HfO2, recoiling Hf atom, monoclinic baddeleyite structure, axes a < b < c, β = 99°, bonded to 7 O, 192-atom cell at 0 K, kicked about 3° off the line of one of its bonds, away from that neighbour, 16° from pointing at a bonded neighbour, 68° from the c axis, on a line that passes 0.6 Å from the O atom 2.1 Å ahead / r²SCAN molecular dynamics (remark: not checked against measurements) / excess energy of the relaxed damaged cell over the undamaged cell following a recoil of 61.6 eV 9.35 eV
BN, recoiling B atom, hexagonal BN structure, bonded to 3 N, 192-atom cell at 0 K, at r2SCAN+rVV10's lattice, kicked along [0.82 0.18 -1 0.92], 69° from pointing at a bonded neighbour, on a line that passes 0.7 Å from the B atom 4.3 Å ahead, one trajectory after a recoil of 35.7 eV / PBEsol on r²SCAN geometries (remark: not checked against measurements; run without spin, though a magnetic state lies lower) / stored defect energy after relaxation 15.00 eV
aluminum fluoride, struck F lattice atom, α-AlF₃ structure, struck atom bonded to 2 Al, 176-atom cell, T = 0 K, recoil about 3° from the reverse of one bond vector, 29° off the nearest bond vector, 57° to the c axis, passing 0.8 Å from the F atom 5.0 Å ahead, one 39.1 eV recoil run / PBEsol on r²SCAN geometries (remark: not checked against measurements) / stored defect energy after relaxation 5.17 eV
tungsten disulfide, struck W lattice atom, 2H polytype, coordinated by 6 S, 150-atom supercell, T = 0 K, r2SCAN+rVV10 lattice parameters, recoil direction about 3° from [0001] and 48° from the direction to a bonded neighbor, impact parameter 0.2 Å with the S atom 4.7 Å ahead, single trajectory at a recoil energy of 15.7 eV / HSE06 on r²SCAN geometries (remark: not checked against measurements; run without spin, though a magnetic state lies lower) / stored defect energy after relaxation 9.12 eV
disilicon dinitride oxide, struck N lattice atom, sinoite structure, axes c < b < a, PKA bonded to 3 Si, 200-atom supercell, 0 K, recoil about 3° off [-100] and 76° from the nearest bond direction, impact parameter 0.2 Å to the N atom 3.9 Å ahead, single trajectory at 18.8 eV PKA energy / r2SCAN meta-GGA (remark: not checked against measurements) / stored defect energy after relaxation 8.21 eV
AlAs [F-43m], recoiling Al atom, bonded to 4 As, 144-atom cell at 0 K, kicked along [1 1 0.17], 28° from pointing at a bonded neighbour, on a line that passes 0.5 Å from the Al atom 4.0 Å ahead, one trajectory after a recoil of 17.2 eV / HSE06 on r²SCAN geometries (remark: not checked against measurements) / stored defect energy after relaxation 5.48 eV
InGaZnO4, recoiling O atom, layered, Ga/Zn-ordered structure, axes b < a < c, bonded to 1 Ga and 3 In, 182-atom cell at 0 K, kicked about 3° off [-100], 28° from pointing at a bonded neighbour, on a line that passes 1.1 Å from the In atom 2.0 Å ahead, one trajectory after a recoil of 22.6 eV / RPBE on r²SCAN geometries (remark: not checked against measurements; may depend on the k-points and the cell's size) / stored defect energy after relaxation 5.32 eV
GaN [P63mc], recoiling N atom, wurtzite structure, bonded to 4 Ga, 192-atom cell at 0 K, kicked along [0.19 0.81 -1 0.17], 14° from pointing at a bonded neighbour, on a line that passes 0.5 Å from the Ga atom 1.9 Å ahead, one trajectory after a recoil of 20.6 eV / RPBE on r²SCAN geometries (remark: not checked against measurements) / stored defect energy after relaxation 5.99 eV
Sb2Te3, recoiling Te atom, tetradymite structure, bonded to 3 Sb, 140-atom cell at 0 K, at r2SCAN+rVV10's lattice, kicked along [-0.48 1 -0.52 -0.01], 46° from pointing at a bonded neighbour, on a line that passes 0.2 Å from the Te atom 4.3 Å ahead, one trajectory after a recoil of 14.3 eV / HSE06 on r²SCAN geometries (remark: not checked against measurements) / stored defect energy after relaxation 3.09 eV
gallium antimonide [F-43m], struck Ga lattice atom, 7.57 eV PKA bonded to 4 Sb, 144-atom supercell, 0 K, recoil along [-1 1 0.2], 43° from the direction to a bonded neighbor, impact parameter 0.6 Å relative to the Ga atom 4.3 Å ahead, single trajectory / PBEsol on r²SCAN geometries (remark: not checked against measurements) / stored defect energy after relaxation 3.17 eV